First-principles data

baddeleyite-type hafnia, pair made of La on the Hf site and a vacancy on the O sublattice (LaHf–VO), charge +2, spin 1/2, on the O site with 3 Hf at a mean 2.08 Å, about C1 symmetry, nucleus: Hf with 7 O at 2.04 to 2.21 Å, 2.19 Å from the atom with the most spin
functional: PBEsol on HSE06 geometries
remark: the isotropic part lacks core polarization
isotropic hyperfine coupling constant of ¹⁷⁷Hf: -10.8 MHz
¹⁷⁷Hf anisotropic hyperfine parameter b (A∥ = a + 2b): -0.47 MHz